Computed values

formula & system & method & remark & result \\
\hline
3-layer WSe$_{2}$ with AbA CaC AcA stacking & stacking sequence read from the bottom up, capital letters denote anions & LDA & not checked against measurements & valence-band maximum (VBM) vs. vacuum above the slab -5.105 eV; conduction-band minimum (CBM) measured from the upper-surface vacuum level -4.027 eV \\
5-layer WS$_{2}$ slab with the stacking sequence AbA-BcB-AbA-CaC-AbA & stacking sequence read from the bottom up, capital letters denote anions & LDA & not checked against measurements & valence-band maximum (VBM) vs. vacuum above the slab -5.261 eV; conduction-band minimum (CBM) measured from the upper-surface vacuum level -4.322 eV \\
3-layer stack of BN in Ab Ca Ac stacking & stacking sequence read from the bottom up, capital letters denote anions & r²SCAN+rVV10 & not checked against measurements & vacuum-aligned VBM (upper-side vacuum as zero, at 0.95 of the Γ-to-K path) -6.092 eV; wavefunction weight on layer 1 from the bottom at the valence band edge E$_{v}$ 1 %; wavefunction weight on layer 2 from the bottom at the valence band edge E$_{v}$ 39 %; wavefunction weight on layer 3 from the bottom at the valence band edge E$_{v}$ 59 %; E$_{C}$(M) − E$_{vac}$,top -1.116 eV; wavefunction weight on layer 1 from the bottom at the conduction band edge E$_{c}$ 30 % \\
monolayer H-WTe2 on a polar monolayer of α-In2Se3 & 2×2 on √3×√3 cells, rotated by 30°, the polar layer strained to fit, the polar layer's dipole away from H-WTe2, which lies on its sixfold side & r²SCAN+rVV10 & not checked against measurements; rough, as the gap is nearly or fully closed & valence band maximum relative to the vacuum above (at K in the supercell's folded zone) -4.885 eV; wavefunction weight on layer 1 from the bottom at the valence band edge E$_{v}$ 1 %; wavefunction weight on layer 2 from the bottom at the valence band edge E$_{v}$ 99 %; E$_{CBM}$ − E$_{vac}$ (top-side vacuum, Γ of the supercell BZ) -5.036 eV; wavefunction weight on layer 1 from the bottom at the conduction band edge E$_{c}$ 76 %; wavefunction weight on layer 2 from the bottom at the conduction band edge E$_{c}$ 24 % \\
a parallel bilayer of GaS on H-MoTe2 in AbA CaaC stacking & sites lettered from the bottom, anions in capitals, strained to a common lattice & rev-vdW-DF2 with spin-orbit coupling & not checked against measurements & VBM energy at K with the top-side vacuum level set to zero -4.968 eV; wavefunction weight on layer 1 from the bottom at the valence band edge E$_{v}$ 100 %; wavefunction weight on layer 2 from the bottom at the valence band edge E$_{v}$ 0.00 %; vacuum-aligned CBM at K (top-side vacuum reference) -4.058 eV; wavefunction weight on layer 1 from the bottom at the conduction band edge E$_{c}$ 99 %; wavefunction weight on layer 2 from the bottom at the conduction band edge E$_{c}$ 1 % \\
5-layer stack of MoS2 in AbA BcB CbC BcB AbA stacking & stacking sequence read from the bottom up, capital letters denote anions & rev-vdW-DF2 & not checked against measurements & valence-band maximum (VBM) vs. vacuum above the slab -5.487 eV; conduction-band minimum (CBM) measured from the upper-surface vacuum level -4.543 eV \\
a parallel bilayer of InSe in AbbA BccB stacking & under a vertical pressure of 0.5 GPa, sites lettered from the bottom, anions in capitals & r²SCAN+rVV10 & not checked against measurements & vacuum-aligned VBM (upper-side vacuum as zero, at 0.19 of the Γ-to-K path) -5.903 eV; wavefunction weight on layer 1 from the bottom at the valence band edge E$_{v}$ 50 %; wavefunction weight on layer 2 from the bottom at the valence band edge E$_{v}$ 50 %; conduction band edge at Γ with respect to the vacuum level above the slab -4.414 eV; wavefunction weight on layer 1 from the bottom at the conduction band edge E$_{c}$ 48 %; wavefunction weight on layer 2 from the bottom at the conduction band edge E$_{c}$ 52 % \\
180°-twisted bilayer with a lower WSe$_{2}$ layer on AbA sites and an upper MoSe$_{2}$ layer on BaB sites & atomic planes listed from the bottom, A/B/C for anions, layers strained to share one in-plane unit cell & rev-vdW-DF2 & not checked against measurements & valence-band maximum (VBM) vs. vacuum above the slab -5.316 eV; conduction-band minimum (CBM) measured from the upper-surface vacuum level -4.103 eV \\
a stack of α-In2Se3-type Ga2Se3 (fourfold side down), α-In2Se3-type Ga2Se3 (fourfold side up) and α-In2Se3-type Ga2Se3 (fourfold side down) (bottom to top) in AbBcA BcAaB AbBcA stacking & sites lettered from the bottom, anions in capitals & rev-vdW-DF2 with spin-orbit coupling & not checked against measurements & E$_{v}$ relative to the top-surface vacuum level (maximum at k = 0.33 × ΓM from Γ) -6.129 eV; wavefunction weight on layer 1 from the bottom at the valence band edge E$_{v}$ 50 %; wavefunction weight on layer 2 from the bottom at the valence band edge E$_{v}$ 49 %; wavefunction weight on layer 3 from the bottom at the valence band edge E$_{v}$ 1 %; conduction band edge at Γ with respect to the vacuum level above the slab -5.530 eV; wavefunction weight on layer 1 from the bottom at the conduction band edge E$_{c}$ 25 % \\
4-layer stack of GaSe in AbbA BccB AbbA BccB stacking & stacking sequence read from the bottom up, capital letters denote anions & HSE06 on r²SCAN+rVV10 geometries & not checked against measurements & E$_{v}$ relative to the top-surface vacuum level (maximum at k = 0.08 × ΓM from Γ) -5.735 eV; wavefunction weight on layer 1 from the bottom at the valence band edge E$_{v}$ 14 %; wavefunction weight on layer 2 from the bottom at the valence band edge E$_{v}$ 36 %; wavefunction weight on layer 3 from the bottom at the valence band edge E$_{v}$ 36 %; wavefunction weight on layer 4 from the bottom at the valence band edge E$_{v}$ 14 %; conduction band edge at Γ with respect to the vacuum level above the slab -3.610 eV \\
monolayer of GeSe isostructural with SnS & ε$_{zigzag}$ = +2%, armchair axis fixed, relaxed from a polar configuration & r²SCAN+rVV10 & not checked against measurements & valence band maximum relative to the vacuum above (at 0.78 of the way from Γ to X) -5.079 eV; conduction band edge at a fraction 0.76 of the path from Γ to Y with respect to the vacuum level above the slab -3.324 eV \\
Janus MoSSe (Se-Mo-S from bottom to top) on monolayer MoSe$_{2}$ with AbA BaB stacking & atomic planes listed from the bottom, A/B/C for anions, layers strained to share one in-plane unit cell & optB86b-vdW & not checked against measurements & valence-band maximum (VBM) vs. vacuum above the slab -6.017 eV; conduction-band minimum (CBM) measured from the upper-surface vacuum level -4.838 eV \\
antiparallel bilayer of HfS2 on H-MoTe2 in AbA CbA stacking & atomic planes listed from the bottom, A/B/C for anions, layers strained to share one in-plane unit cell & rev-vdW-DF2 & not checked against measurements; rough, as the gap is nearly or fully closed & valence-band maximum (VBM) vs. vacuum above the slab -5.451 eV; conduction-band minimum (CBM) measured from the upper-surface vacuum level -5.424 eV \\
4-layer stack of H-MoTe2 in AbA BcB AbA BaB stacking & stacking sequence read from the bottom up, capital letters denote anions & rev-vdW-DF2 with spin-orbit coupling & not checked against measurements & VBM energy at K with the top-side vacuum level set to zero -4.898 eV; wavefunction weight on layer 1 from the bottom at the valence band edge E$_{v}$ 2 %; wavefunction weight on layer 2 from the bottom at the valence band edge E$_{v}$ 96 %; wavefunction weight on layer 3 from the bottom at the valence band edge E$_{v}$ 2 %; wavefunction weight on layer 4 from the bottom at the valence band edge E$_{v}$ 0.00 %; conduction band edge at a fraction 0.60 of the path from Γ to K with respect to the vacuum level above the slab -4.121 eV \\
two-layer vdW heterostructure stacked AbA BcB with WSe$_{2}$ beneath MoSSe (S-Mo-Se from the bottom) & atomic planes listed from the bottom, A/B/C for anions, layers strained to share one in-plane unit cell & r²SCAN+rVV10 & not checked against measurements & VBM energy at K with the top-side vacuum level set to zero -4.750 eV; wavefunction weight on layer 1 from the bottom at the valence band edge E$_{v}$ 100 %; wavefunction weight on layer 2 from the bottom at the valence band edge E$_{v}$ 0.00 %; vacuum-aligned CBM at K (top-side vacuum reference) -4.002 eV; wavefunction weight on layer 1 from the bottom at the conduction band edge E$_{c}$ 0.00 %; wavefunction weight on layer 2 from the bottom at the conduction band edge E$_{c}$ 100 % \\
a stack of MoS2, WS2 and WS2 (bottom to top) in AbA BaB AcA stacking & sites lettered from the bottom, anions in capitals, strained to a common lattice & optB86b-vdW & not checked against measurements & valence-band maximum (VBM) vs. vacuum above the slab -5.469 eV; conduction-band minimum (CBM) measured from the upper-surface vacuum level -4.400 eV \\